Computed values

Sn(S0.628O0.372)2 (space group P-3m1, no. 164), disordered solid solution
functional: r2SCAN+rVV10
remark: The cell didn't keep the structure that is given, since its atoms lie 0.36 Å (rms) from their sites, so its values are those of a distorted form
enthalpy of formation: -0.91 eV atom⁻¹